Calculated properties

According to LDA, a (111) superlattice of perovskite SrTiO3 and SrZrO3 (1 and 3 cation planes in turn, stress-free, space group P21/c, pseudocubic axes a ≤ b ≤ c, single domain at 0 K and fixed strain) (remark: not checked against measurements; omits the quantum motion that keeps real SrTiO3 non-polar) has a lowest principal static permittivity of 41.7, a middle principal static permittivity of 50.6 and a highest principal static permittivity of 51.0.
At the r2SCAN+rVV10 with PBEsol's Born charges and ε∞ level, perovskite SrHfO3 with 1 Sc for Hf and 1 Ta for Hf in 8 formula units (lowest arrangement found, stress-free, space group P-1, pseudocubic axes a ≤ b ≤ c, single domain at 0 K and fixed strain) (remark: this method missed its lab check) shows a lowest principal static permittivity of 28.0, a middle principal static permittivity of 29.0 and a highest principal static permittivity of 33.0.
At the r2SCAN+rVV10 with PBEsol's Born charges and ε∞ level, TiO2:Ga (rutile, 2 Ga_Ti + 1 V_O in 8 f.u.) (lowest in energy of the configurations sampled, zero-stress P1 structure, undistorted rutile axes a ≤ b, monodomain at 0 K with strain held fixed) (remark: this method missed its lab check; a very soft mode makes the permittivity uncertain along one axis; functionals disagree on whether it's polar; the cell is polar, so this may be a frozen ferroelectric's response; undoped rutile TiO2 comes out much too soft) shows a lowest principal static permittivity of 52.3, a middle principal static permittivity of 87.1 and a highest principal static permittivity of 377.
At the r2SCAN+rVV10 with PBEsol's Born charges and ε∞ level, (Be + W)-doped rutile TiO2 (8-f.u. cell, Ti sites substituted with 1 Be and 1 W) (lowest in energy of the configurations sampled, zero-stress P1 structure, undistorted rutile axes a ≤ b, monodomain at 0 K with strain held fixed) (remark: this method missed its lab check; the rutile cell is partly reconstructed; the cell is polar, so this may be a frozen ferroelectric's response; undoped rutile TiO2 comes out much too soft) shows a lowest principal static permittivity of 42.4, a middle principal static permittivity of 55.2 and a highest principal static permittivity of 67.3.
At the r2SCAN+rVV10 with PBEsol's Born charges and ε∞ level, the perovskite modification of SrTiO3 ((110) film at -1% biaxial strain, space group Imm2, pseudocubic axes a ≤ b, single domain at 0 K and fixed strain) (remark: this method missed its lab check; a very soft mode makes the permittivity uncertain normal to the film; functionals disagree over twofold along one direction; functionals disagree on whether it's polar; the cell is polar, so this may be a frozen ferroelectric's response; omits the quantum motion that keeps real SrTiO3 non-polar) shows a lowest principal static permittivity of 271, a middle principal static permittivity of 880 and a highest principal static permittivity of 1030.
At the r2SCAN+rVV10 with PBEsol's Born charges and ε∞ level, perovskite-structured SrTiO3 with 1 vacancy on the Sr sublattice and 1 on the O sublattice per 4 f.u. (0 K clamped monodomain response, lowest-energy atomic arrangement found, zero-stress geometry in P1, axes apc ≤ bpc ≤ cpc) (remark: this method missed its lab check; functionals disagree over twofold along one direction; functionals disagree on whether it's polar; the cell is polar, so this may be a frozen ferroelectric's response; omits the quantum motion that keeps real SrTiO3 non-polar) shows a lowest principal static permittivity of 18.5, a middle principal static permittivity of 36.7 and a highest principal static permittivity of 65.7.
According to LDA, perovskite SrTiO3 with 1 Al for Ti and 1 F for O in 8 formula units (lowest arrangement found, stress-free, space group P1, pseudocubic axes a ≤ b ≤ c, single domain at 0 K and fixed strain) (remark: the same calculation in r2SCAN+rVV10 missed its lab check; the cell is polar, so this may be a frozen ferroelectric's response; omits the quantum motion that keeps real SrTiO3 non-polar) has a lowest principal static permittivity of 141, a middle principal static permittivity of 149 and a highest principal static permittivity of 167.
According to PBEsol, rutile TiO2 with 1 Be for Ti and 2 interstitial H in 8 formula units (lowest arrangement found, stress-free, space group P1, the ideal rutile cell's axes a ≤ b, single domain at 0 K and fixed strain) (remark: the same calculation in r2SCAN+rVV10 missed its lab check; the rutile cell is partly reconstructed; the cell is polar, so this may be a frozen ferroelectric's response; undoped rutile TiO2 comes out much too soft) has a lowest principal static permittivity of 47.5, a middle principal static permittivity of 52.7 and a highest principal static permittivity of 77.3.
According to PBEsol, anatase TiO2 with 2 Sc for Ti and 2 interstitial Li in 8 formula units (lowest arrangement found, stress-free, space group P-1, the ideal anatase cell's axes a ≤ b, single domain at 0 K and fixed strain) (remark: the same calculation in r2SCAN+rVV10 missed its lab check; functionals give different space groups) has a lowest principal static permittivity of 21.5, a middle principal static permittivity of 44.7 and a highest principal static permittivity of 83.6.
At the PBEsol level, the 8-formula-unit CaTiO3 perovskite supercell with 1 Y substituted for Ti and 1 F for O (0 K clamped monodomain response, lowest-energy atomic arrangement found, zero-stress geometry in P1, axes apc ≤ bpc ≤ cpc) (remark: the same calculation in r2SCAN+rVV10 missed its lab check; the cell is polar, so this may be a frozen ferroelectric's response; r2SCAN+rVV10 overestimates undoped CaTiO3's permittivity) shows a lowest principal static permittivity of 67.9, a middle principal static permittivity of 85.9 and a highest principal static permittivity of 88.7.
At the LDA level, the perovskite modification of CaZrO3 ((111) layer, -2% equibiaxial strain, P21/c monodomain, pc axes a ≤ b ≤ c, constant-strain conditions at 0 K) (remark: not checked against measurements) shows a lowest principal static permittivity of 26.9, a middle principal static permittivity of 27.1 and a highest principal static permittivity of 44.6.
At the LDA level, TiO2:Al (rutile, 2 Al_Ti + 1 V_O in 16 f.u.) (lowest arrangement found, (100) film at 0% biaxial strain, space group Fmm2, the ideal rutile cell's axes, single domain at 0 K and fixed strain) (remark: the same calculation in r2SCAN+rVV10 missed its lab check; functionals give different space groups; undoped rutile TiO2 comes out much too soft) shows a lowest principal static permittivity of 60.1, a middle principal static permittivity of 102 and a highest principal static permittivity of 436.
At the PBEsol level, TiO2 (anatase, 16 f.u.) with 2 of the Ti sites occupied by Lu and 1 of the O sites vacant (most stable configuration found, cell and ions fully relaxed, P1 symmetry, ideal anatase axes (a ≤ b), single-domain response at fixed strain, T = 0 K) (remark: the same calculation in r2SCAN+rVV10 missed its lab check; functionals disagree on whether it's polar; the cell is polar, so this may be a frozen ferroelectric's response) shows a lowest principal static permittivity of 24.1, a middle principal static permittivity of 53.1 and a highest principal static permittivity of 69.5.
At the PBEsol level, perovskite SrTiO3 with 1 In_Ti and 1 Ta_Ti substitutions in 4 formula units (0 K clamped monodomain response, lowest-energy atomic arrangement found, zero-stress geometry in P1, axes apc ≤ bpc ≤ cpc) (remark: the same calculation in r2SCAN+rVV10 missed its lab check; the cell is polar, so this may be a frozen ferroelectric's response; omits the quantum motion that keeps real SrTiO3 non-polar) shows a lowest principal static permittivity of 44.8, a middle principal static permittivity of 60.8 and a highest principal static permittivity of 85.3.
According to PBEsol, the 4-formula-unit SrTiO3 perovskite supercell with 1 Mg substituted for Ti and 2 La for Sr (0 K clamped monodomain response, lowest-energy atomic arrangement found, zero-stress geometry in P1, axes apc ≤ bpc ≤ cpc) (remark: the same calculation in r2SCAN+rVV10 missed its lab check; the cell is polar, so this may be a frozen ferroelectric's response; omits the quantum motion that keeps real SrTiO3 non-polar) has a lowest principal static permittivity of 58.3, a middle principal static permittivity of 60.9 and a highest principal static permittivity of 151.
According to PBEsol, rutile TiO2 (monodomain P1 film, (101) orientation, epitaxially clamped to WO2, axes of the rutile aristotype, constant-strain response at 0 K) (remark: the same calculation in r2SCAN+rVV10 missed its lab check; undoped rutile TiO2 comes out much too soft) has a lowest principal static permittivity of 62.5, a middle principal static permittivity of 77.3 and a highest principal static permittivity of 155.
At the r2SCAN+rVV10 with PBEsol's Born charges and ε∞ level, the perovskite modification of SrSnO3 (single-domain Pnma film, (110) epitaxy, isotropic in-plane strain 0%, pseudocubic b ≥ a, lattice vectors held fixed, 0 K) (remark: not checked against measurements; functionals give different space groups) shows a lowest principal static permittivity of 14.7, a middle principal static permittivity of 16.3 and a highest principal static permittivity of 17.1.
At the LDA level, a (001)-stacked superlattice of MgO and BeO, both in the sodium chloride structure (2 and 1 cation planes in turn, stress-free, space group Cmc21, pseudocubic axes a ≤ b, single domain at 0 K and fixed strain) (remark: not checked against measurements; the rock-salt cell is probably only metastable; functionals give different forms of the rock-salt cell; functionals disagree over twofold along one direction; functionals give different space groups; r2SCAN+rVV10 misses the rise in permittivity seen in real (Be,Mg)O films) shows a lowest principal static permittivity of 10.4, a middle principal static permittivity of 10.5 and a highest principal static permittivity of 33.8.
According to PBEsol, the perovskite modification of SrTiO3 ((110) film clamped to the lattice of CaRuO3, space group Imm2, pseudocubic axes a ≤ b, single domain at 0 K and fixed strain) (remark: the same calculation in r2SCAN+rVV10 missed its lab check; functionals disagree over twofold along one direction; functionals disagree on whether it's polar; the cell is polar, so this may be a frozen ferroelectric's response; omits the quantum motion that keeps real SrTiO3 non-polar) has a lowest principal static permittivity of 125, a middle principal static permittivity of 332 and a highest principal static permittivity of 467.
According to r2SCAN+rVV10 with PBEsol's Born charges and ε∞, rutile TiO2 with 2 Al for Ti and 1 O vacancy in 8 formula units (lowest arrangement found, (100) film at +1% biaxial strain, space group P1, the ideal rutile cell's axes, single domain at 0 K and fixed strain) (remark: this method missed its lab check; undoped rutile TiO2 comes out much too soft) has a lowest principal static permittivity of 28.2, a middle principal static permittivity of 29.6 and a highest principal static permittivity of 77.8.
At the PBEsol level, rutile TiO2 with 1 Y for Ti and 1 V for Ti in 8 formula units (lowest arrangement found, stress-free, space group Cm, the ideal rutile cell's axes a ≤ b, single domain at 0 K and fixed strain) (remark: the same calculation in r2SCAN+rVV10 missed its lab check; functionals give different forms of the rutile cell; the cell is polar, so this may be a frozen ferroelectric's response; undoped rutile TiO2 comes out much too soft) shows a lowest principal static permittivity of 21.6, a middle principal static permittivity of 81.3 and a highest principal static permittivity of 88.9.
At the r2SCAN+rVV10 with PBEsol's Born charges and ε∞ level, rutile TiO2 ((101) film strained 50% of the way to the lattice of RuO2, space group P21/c, the ideal rutile cell's axes, single domain at 0 K and fixed strain) (remark: this method missed its lab check; functionals disagree over twofold along one direction; undoped rutile TiO2 comes out much too soft) shows a lowest principal static permittivity of 195, a middle principal static permittivity of 232 and a highest principal static permittivity of 349.
According to LDA, Ba-doped SrTiO3 perovskite (1 Ba replacing Sr per 4 f.u.) ((111) film at +2% biaxial strain, space group Pm, pseudocubic axes a ≤ b ≤ c, single domain at 0 K and fixed strain) (remark: the same calculation in r2SCAN+rVV10 missed its lab check; for one orientation of the dopants; the cell is polar, so this may be a frozen ferroelectric's response; its symmetry isn't settled; omits the quantum motion that keeps real SrTiO3 non-polar) has a lowest principal static permittivity of 67.2, a middle principal static permittivity of 97.4 and a highest principal static permittivity of 224.
According to PBEsol, rutile TiO2 ((110) film at -3% biaxial strain, space group Imma, the ideal rutile cell's axes a ≤ b, single domain at 0 K and fixed strain) (remark: the same calculation in r2SCAN+rVV10 missed its lab check; functionals give different space groups; undoped rutile TiO2 comes out much too soft) has a lowest principal static permittivity of 45.6, a middle principal static permittivity of 65.1 and a highest principal static permittivity of 115.